According to a mean-field microkinetic model on RPBE//rev-vdW-DF2 (worse than guessing on published processes), thermal ALD of NiSi on Ni/Si-terminated NiSi(111) from Ni(PF3)4, then SiCl4, then H2 (doses: 10 Pa for 2 s then 100 Pa for 10 s then 100 Pa for 10 s, with 5 s purges) (remark: this model missed its lab check; no growth of NiSi; that may be false, as this functional puts deposition too far uphill) has a net Ni growth per cycle (400 °C) of 0.00 atoms/nm² and a net Si growth per cycle (400 °C) of 0.00 atoms/nm².